First-principles data

AlIn<sub>2</sub>As<sub>3</sub> (C222<sub>1</sub>)
functional: a fit to the RPA's screening (on r²SCAN's bands)
screening parameter: 1.16 Å⁻¹

Pt<sub>3</sub>CdO<sub>6</sub> (Cmmm)
functional: a fit to the RPA's screening (on r²SCAN's bands)
screening parameter: 1.43 Å⁻¹

Cd<sub>3</sub>I<sub>5</sub> (P-3m1)
functional: a fit to the RPA's screening (on r²SCAN's bands)
screening parameter: 1.17 Å⁻¹

RhPtLiO<sub>4</sub> (P2/m)
functional: a fit to the RPA's screening (on r²SCAN's bands)
screening parameter: 1.38 Å⁻¹

LiBC (P6<sub>3</sub>/mmc)
functional: a fit to the RPA's screening (on r²SCAN's bands)
screening parameter: 1.35 Å⁻¹

InTlSe<sub>2</sub> (R-3m)
functional: a fit to the RPA's screening (on r²SCAN's bands)
screening parameter: 1.20 Å⁻¹

MgCd4O5 (I4/m)
functional: a fit to the RPA's screening (on r²SCAN's bands)
screening parameter: 1.43 Å⁻¹

RbAs<sub>4</sub>O<sub>6</sub>BF<sub>4</sub> (F-43m)
functional: a fit to the RPA's screening (on r²SCAN's bands)
screening parameter: 1.29 Å⁻¹

W<sub>6</sub>PoSe<sub>6</sub>S<sub>5</sub> (P31m)
functional: a fit to the RPA's screening (on r²SCAN's bands)
screening parameter: 1.34 Å⁻¹

CaSi2B2O8 (P-1)
functional: a fit to the RPA's screening (on r²SCAN's bands)
screening parameter: 1.55 Å⁻¹

CuInTe2 (P212121)
functional: a fit to the RPA's screening (on r²SCAN's bands)
screening parameter: 1.16 Å⁻¹

InScNa<sub>2</sub>Se<sub>4</sub> (P2/m)
functional: a fit to the RPA's screening (on r²SCAN's bands)
screening parameter: 1.19 Å⁻¹

K<sub>2</sub>S<sub>2</sub>O<sub>7</sub> (C2/c)
functional: a fit to the RPA's screening (on r²SCAN's bands)
screening parameter: 1.43 Å⁻¹

perovskite ScYO<sub>3</sub>
functional: a fit to the RPA's screening (on r²SCAN's bands)
screening parameter: 1.45 Å⁻¹

TiGa<sub>4</sub>InSc<sub>3</sub>ZnO<sub>15</sub> (C2)
functional: a fit to the RPA's screening (on r²SCAN's bands)
screening parameter: 1.39 Å⁻¹

sulvanite Cu3NbS4 (P-43m)
functional: a fit to the RPA's screening (on r²SCAN's bands)
screening parameter: 1.29 Å⁻¹